NdAsSe (Amm2) by r2SCAN+rVV10 => lowest optical phonon frequency at Γ 66 cm-1, maximum zone-center phonon frequency with LO-TO splitting 220 cm-1
As2NiO4 (P42/mbc) by r2SCAN+U => lowest optical phonon frequency at Γ 57 cm-1
Na2NiO4Ti (P2/c) by r2SCAN+U => lowest optical phonon frequency at Γ 147 cm-1
AlMoO6Y2 (P21/c) by r2SCAN+U => lowest optical phonon frequency at Γ 106 cm-1
N3ScZr2 (P63mc) by DFT (r2SCAN) => lowest optical phonon frequency at Γ 88 cm-1, highest Γ-point phonon frequency without LO–TO splitting 611 cm-1
Ba3LaN8Ti2Zr2 (Cm) by r2SCAN+rVV10 => lowest optical phonon frequency at Γ 74 cm-1, highest Γ-point phonon frequency without LO–TO splitting 733 cm-1
GaMnO8V2 (P-1) by r2SCAN+U => lowest optical phonon frequency at Γ 92 cm-1
NaSnN (P63mc) by r2SCAN+rVV10 => lowest optical phonon frequency at Γ 22 cm-1, maximum zone-center phonon frequency with LO-TO splitting 544 cm-1, mean wavenumber of the polar vibrational modes 283 cm-1
Gd2O6W (P212121) by DFT (r2SCAN) => lowest optical phonon frequency at Γ 62 cm-1
FeTi2NbO8 (Amm2) by r2SCAN+U => lowest optical phonon frequency at Γ 75 cm-1
CrNbO4 (C2/m) by r2SCAN+U => lowest optical phonon frequency at Γ 109 cm-1
Bi2O5Si (Cmc21) by DFT (r2SCAN) => lowest optical phonon frequency at Γ 55 cm-1, highest Γ-point phonon frequency without LO–TO splitting 1031 cm-1
BiFeO6SrTi (R3) by r2SCAN+U => lowest optical phonon frequency at Γ 91 cm-1
O7STe2 (Pmn21) by r2SCAN+D4 => lowest optical phonon frequency at Γ 57 cm-1, maximum zone-center phonon frequency with LO-TO splitting 1233 cm-1, out-of-plane ε0 10.95
RbInS2 (C2/c) by r2SCAN+rVV10 => lowest optical phonon frequency at Γ 5 cm-1, maximum zone-center phonon frequency with LO-TO splitting 355 cm-1
Hg3MoO4 (C2/c) by r2SCAN+rVV10 => lowest optical phonon frequency at Γ 36 cm-1, maximum zone-center phonon frequency with LO-TO splitting 888 cm-1
Gd2AlSbO7 (Imma) by DFT (r2SCAN) => lowest optical phonon frequency at Γ -46 cm-1
K2Mg3Te4 (C222) by r2SCAN+rVV10 => lowest optical phonon frequency at Γ 51 cm-1, maximum zone-center phonon frequency with LO-TO splitting 325 cm-1, mean wavenumber of the polar vibrational modes 79 cm-1
BiFeNaO6Ta (R3) by r2SCAN+U => lowest optical phonon frequency at Γ 96 cm-1
CaMgMn2O4 (Cmmm) by DFT (r2SCAN) => lowest optical phonon frequency at Γ 124 cm-1
Rb3As9P2 (Pbcn) by r2SCAN+rVV10 => lowest optical phonon frequency at Γ 13 cm-1, maximum zone-center phonon frequency with LO-TO splitting 324 cm-1
NaSnBr3 (R3c) by r2SCAN+rVV10 => lowest optical phonon frequency at Γ 33 cm-1, maximum zone-center phonon frequency with LO-TO splitting 196 cm-1, mean wavenumber of the polar vibrational modes 58 cm-1
BaSe7Tl4 (Pmn21) by r2SCAN+rVV10 => lowest optical phonon frequency at Γ 14 cm-1, maximum zone-center phonon frequency with LO-TO splitting 211 cm-1
Ge3La2Se5Te5 (Pmn21) by r2SCAN+rVV10 => lowest optical phonon frequency at Γ 8 cm-1, highest Γ-point phonon frequency without LO–TO splitting 241 cm-1
O6TaTiV (P-421m) by DFT (r2SCAN) => lowest optical phonon frequency at Γ 38 cm-1
ZnIn3AsSe4 (P1) by r2SCAN+rVV10 => lowest optical phonon frequency at Γ 62 cm-1, maximum zone-center phonon frequency with LO-TO splitting 245 cm-1, max. principal static dielectric constant εs 11.2
GeInPSi (Pmc21) by r2SCAN+rVV10 => lowest optical phonon frequency at Γ 56 cm-1, maximum zone-center phonon frequency with LO-TO splitting 479 cm-1, Pekar factor 1/ε∞ − 1/ε_0 0.0096
O3TiV (R3c) by r2SCAN+U => lowest optical phonon frequency at Γ 214 cm-1
ClInSb2Se4 (C2/m) by r2SCAN+rVV10 => lowest optical phonon frequency at Γ 36 cm-1, maximum zone-center phonon frequency with LO-TO splitting 211 cm-1, mean wavenumber of the polar vibrational modes 61 cm-1
Hf2TeO6 (P21/c) by r2SCAN+D4 => lowest optical phonon frequency at Γ 47 cm-1, maximum zone-center phonon frequency with LO-TO splitting 812 cm-1, out-of-plane ε0 20.16
CuGd2O6Ti (P21/m) by r2SCAN+U => lowest optical phonon frequency at Γ -39 cm-1
LiCr(TeO3)2 (P3) by r2SCAN+U => lowest optical phonon frequency at Γ 75 cm-1